First-principles data

Task: estimate the r2SCAN+U+rVV10 result for MnPO4 (No. 15).
Answer: formation energy from the elements -2.3 eV per atom

Q: What does DFT-r2SCAN give for ZnGeTeO6 (No. 102)?
A: The mass density is 6.41 g cm⁻³, the decomposition energy (negative if stable) is 7 meV/atom and the cohesive energy per atom is 4.17 eV per atom.

Task: estimate the DFT-r2SCAN result for Li4PdPt2O8 (No. 12).
Answer: magnetic moment 0.0 μ_B/atom

Task: estimate the DFT-r2SCAN result for CoPS (Pmn21).
Answer: V/N 13 Å³/atom

Task: estimate the DFT-PBEsol result for Cs2TlSb3 (No. 194).
Answer: mass density 6.27 g cm⁻³ and electronic density of states at the Fermi level N(EF) 0.36 per eV per atom

Q: What does DFT-r2SCAN give for UOF (P4/nmm)?
A: The formation energy from the elements is -3.6 eV per atom.

Q: What does DFT-PBE give for BaCrS2 (No. 63)?
A: The V/N is 25 Å³/atom.

Q: What does r2SCAN+rVV10 give for Ba2LaBiO6 (No. 12)?
A: The formation energy from the elements is -2.7 eV per atom.

Task: estimate the DFT-r2SCAN result for Fe3CoB8 (No. 6).
Answer: mass density 6.09 g cm⁻³, decomposition energy (negative if stable) 75 meV/atom, cohesive energy per atom 5.79 eV per atom and electronic density of states at the Fermi level N(EF) 0.23 per eV per atom

Q: What does DFT-r2SCAN give for SrCu2ZnO4 (No. 107)?
A: The magnetic moment is 0.0 μ_B/atom.

Task: estimate the r2SCAN+rVV10 result for EuIF (No. 166).
Answer: formation energy from the elements -2.9 eV per atom

Q: What does DFT-PBE give for L10 CrPt?
A: The magnetic moment is 0.0 μ_B/atom.

Task: estimate the DFT-r2SCAN result for ThTeCl2 (Pnma).
Answer: mass density 5.54 g cm⁻³, decomposition energy (negative if stable) 36 meV/atom and cohesive energy per atom 4.77 eV per atom

Task: estimate the DFT-r2SCAN result for KSrAu2Si2 (P-6m2).
Answer: modulus of rigidity (G) 20 GPa and Young's modulus E 53 GPa

Q: What does PBEsol+DMFT at 600 K, paramagnetic give for BaCoTeO6 (No. 149) (double counting: following, kelvin: 600)?
A: The largest PM-state long-lived site magnetic moment along one axis calculated with DMFT is 1.0 μB and the largest DMFT instantaneous on-site magnetic moment (z component) is 1.55 μB.

Task: estimate the r2SCAN+U result for LiBe2FeO4 (No. 166).
Answer: modulus of rigidity (G) 108 GPa and Young's modulus E 266 GPa

Task: estimate the a learned potential, on a structure that the potential relaxed and DFT didn't result for LaVN3 (No. 99).
Answer: equilibrium volume V0 from ML force field relaxation only (no DFT relaxation) 12.51 Å³/atom, formation energy from a machine-learning potential on its own relaxed structure without DFT relaxation -0.908 eV per atom and machine-learned force field energy above the hull of competing phases (MLFF-optimised geometry, not optimised by DFT) 259 meV/atom

Q: What does DFT-HSE06 give for RbHoCl4 (No. 13) (remark: 4f levels left out)?
A: The theoretical band gap is 6.6 eV.

Q: What does r2SCAN+rVV10 give for BiHgO2I (No. 62)?
A: The V/N is 24 Å³/atom.

Q: What does DFT-PBE give for Mn2F5 (P-1)?
A: The magnetic moment is 0.0 μ_B/atom.

Task: estimate the DFT-PBE result for Ba2Cd2As2Se (No. 166).
Answer: formation energy from the elements -1.1 eV per atom

Q: What does DD-r2SCANH with spin-orbit coupling give for GaIrS3 (No. 36)?
A: The difference between the lowest direct and fundamental band gaps (E_dir − Eg) in DD-r2SCANH is 0.04 eV.

Q: What does an optimally tuned hybrid (PBE-based) give for ordered RbMg0.5Hg0.5F3 (No. 225)?
A: The tuned short-range exact-exchange admixture is 41.3 % and the Wannier function spread (tuning orbital) is 0.73 Å².

Task: estimate the DFT-r2SCAN result for TiCrB2 (No. 26).
Answer: formation energy from the elements -0.7 eV per atom